Calculations on the P_i defect in orthorhombic TiSi2 (titanium disilicide) [Fddd] (other low-energy position, P in place of a host Si pushed off-site, P neighbors Ti ×5 and Si ×8, P offset 0.04 Å from the nearest regular Si lattice site) with DFT-r2SCAN yield a shortest P-Ti distance of 2.50 Å and a shortest P-Si distance of 2.52 Å.